Calculated properties

GGA-PBEsol predicts that rutile TiO2 with 4 Ti replaced by Sb, plus 1 Ti vacancy, per 12 formula units (lowest arrangement found, stress-free, space group Pmm2, the ideal rutile cell's axes a ≤ b) (remark: not checked against measurements; the rutile cell can't hold a distortion that may lower it; its symmetry isn't settled) has a lattice parameter a of 4.634 angstrom, a b-axis lattice constant of 4.634 angstrom, a cell parameter along the c axis of 3.022 angstrom, a V/f.u. of 32.45 Å³ and a maximum absolute deviation of the lattice angles α, β, γ from 90° of 0.3 deg.